According to r²SCAN, LaPtCd (space group Cmcm) has a ΔEf of -0.92 eV/atom.